First-principles data

According to TPSS, rhombohedral nickel fluoride NiF3 (R-3c) (at the lattice parameters of PdF3) (remark: doubtful) has a DOS spin polarization near EF of 75.37 %.
At the rVV10 level, trigonal TaReS3Te (P3m1) shows a DOS spin polarization near EF of -5.19 %, a Voigt–Reuss–Hill shear modulus of 18.26 GPa, a Hill-averaged Young's modulus of 48.72 GPa, an elastic stiffness coefficient c11 of 123.9 GPa, an elastic stiffness coefficient c12 of 78.85 GPa and an elastic stiffness coefficient c13 of 9.67 GPa.
According to rev-vdW-DF2, hexagonal iron nickel arsenide FeNiAs (P-62m) (remark: not the ground state) has a DOS spin polarization near EF of -49.15 % and a maximum site-projected spin moment of 1.562 μB.
According to r²SCAN+rVV10, NbMoSeTe3 (P3m1) (+3% biaxial strain in the (0001) plane) has a DOS spin polarization near EF of -63.14 %, a maximum site-projected spin moment of 0.614 μB, a strain energy per atom of 21.07 meV atom⁻¹ and a mean in-plane stress σ∥ (positive = tensile) of 4.216 GPa.
At the r²SCAN+rVV10 level, orthorhombic cobalt germanide CoGe2 (Pnnm) (at the lattice parameters of IrGe2) (remark: doubtful) shows a DOS spin polarization near EF of 20.11 %.
According to TM, cubic CoPd7 intermetallic (Fm-3m) has a DOS spin polarization near EF of -54.27 % and a maximum site-projected spin moment of 2.187 μB.
At the r²SCAN+rVV10 level, cubic LuCo4Au intermetallic (F-43m) shows a DOS spin polarization near EF of -67.96 % and a maximum site-projected spin moment of 1.827 μB.
At the MS-PBEl level, hexagonal vanadium iron antimonide VFeSb (P63/mmc) (remark: doubtful) shows a DOS spin polarization near EF of 44.77 % and a maximum site-projected spin moment of 1.002 μB.
According to r²SCAN+D3(BJ), tetragonal Zr3V3C5N (P4/mmm) (remark: doubtful) has a DOS spin polarization near EF of 35.49 %.
At the DFT (PBEsol) level, orthorhombic CrIr5 intermetallic (Cmmm) shows a DOS spin polarization near EF of 19.41 %, a Voigt–Reuss–Hill shear modulus of 237.6 GPa, a Hill-averaged Young's modulus of 584.9 GPa, a Poisson's ratio (Hill) of 0.231, a longitudinal sound velocity vl (polycrystalline) of 5.746 km s⁻¹ and a vt (polycrystal) of 3.398 km s⁻¹.
According to DFT (r2SCAN), cubic MgZrFe4 intermetallic (F-43m) has a DOS spin polarization near EF of -65.26 % and a maximum site-projected spin moment of 2.484 μB.
At the rSCAN level, trigonal titanium palladium telluride TiPdTe4 (P-3m1) (at the lattice parameters of PtPdTe4) shows a DOS spin polarization near EF of 65.60 % and a maximum site-projected spin moment of 0.441 μB.
At the DFT (PBEsol) level, rhombohedral calcium iron fluoride CaFeF6 (R-3) shows a DOS spin polarization near EF of 98.93 % and a maximum site-projected spin moment of 3.167 μB.
At the hybrid DFT (HSE06) level, monoclinic Ag3PdNi intermetallic (P2/m) (remark: doubtful) shows a DOS spin polarization near EF of -9.41 %.
At the hybrid DFT (HSE06) level, CaCo3SnGe (P-6m2) (on the lattice of CaRh3SnGe) (remark: doubtful) shows a DOS spin polarization near EF of -30.16 %.
At the HISS level, cubic FeIr7 intermetallic (Fm-3m) (external pressure of 5 GPa) (remark: not the ground state) shows a DOS spin polarization near EF of 4.40 % and a maximum site-projected spin moment of 3.786 μB.
According to DFT (r2SCAN), tetragonal RuPdNi2 intermetallic (P4/mmm) (at the lattice parameters of MnPdNi2) has a DOS spin polarization near EF of -59.28 % and a maximum site-projected spin moment of 2.003 μB.
According to DFT (r2SCAN), orthorhombic CoNi7 intermetallic (Cmmm) (remark: doubtful: the run may have ended in a false, metastable or unconverged electronic or spin state) has a DOS spin polarization near EF of -67.08 %, a maximum phonon frequency at Γ (simulation cell) of 305.8 cm⁻¹ and a maximum site-projected spin moment of 2.067 μB.
According to DFT (r2SCAN), monoclinic Ti2Ag3 intermetallic (C2/m) has a DOS spin polarization near EF of 15.10 %.
At the hybrid DFT (HSE06) level, tetragonal hafnium vanadium nickel germanide HfVNi2Ge4 (P4mm) (at the lattice parameters of HfTiNi2Ge4) shows a DOS spin polarization near EF of 18.07 % and a maximum site-projected spin moment of 1.962 μB.
At the HSE12s level, tetragonal dysprosium ruthenium silicide DyRuSi3 (I4mm) shows a DOS spin polarization near EF of -3.44 % and a maximum site-projected spin moment of 5.055 μB.
According to HISS, Ti3CoRh2 (P4/mmm) (remark: doubtful) has a DOS spin polarization near EF of 32.79 %.
According to DFT (r2SCAN), cubic hafnium vanadium nitride Hf3VN (Pm-3m) (at the lattice parameters of Hf3TiN) has a DOS spin polarization near EF of -22.23 %.
According to AM05, hexagonal MnGa2Sn6 intermetallic (P-62m) (remark: not the ground state; doubtful) has a DOS spin polarization near EF of -12.84 %.
According to DFT (r2SCAN), cubic NiPt3 intermetallic (Pm-3m) (at the lattice parameters of TaPt3) (remark: doubtful) has a DOS spin polarization near EF of -49.65 %.
At the DFT (PBEsol) level, tetragonal Pb2Fe2OS2F2 (I4/mmm) (external pressure of 4 GPa) (remark: doubtful: two programs disagree under PBEsol) shows a DOS spin polarization near EF of -9.71 %.
At the SCAN+rVV10 level, cubic thallium vanadium fluoride Tl2VF6 (Fm-3m) (-0.8% strain applied along the [111] axis) shows a DOS spin polarization near EF of 100 % and a maximum site-projected spin moment of 1.011 μB.
According to DFT (r2SCAN), Rh3NiGa2 (P-3m1) (+0.75% shear strain between [0001] and [11-20]) (remark: doubtful: two programs disagree under PBEsol) has a DOS spin polarization near EF of -60.97 %.
According to r²SCAN-L, Co4SiGe (P4/mmm) (remark: doubtful) has a DOS spin polarization near EF of -22.19 % and a maximum site-projected spin moment of 0.197 μB.
At the DFT (r2SCAN) level, cubic NbRu2Mn intermetallic (Fm-3m) shows a DOS spin polarization near EF of 62.74 %, a maximum phonon frequency at Γ (simulation cell) of 255.3 cm⁻¹ and a maximum site-projected spin moment of 3.862 μB.
According to v2-sregTM, Cr2Ni5Pt (I4/mmm) (remark: doubtful) has a DOS spin polarization near EF of 59.95 %.
According to DFT (LDA), orthorhombic Hf3MoZr2C2N4 (Amm2) (remark: doubtful) has a DOS spin polarization near EF of 2.31 %.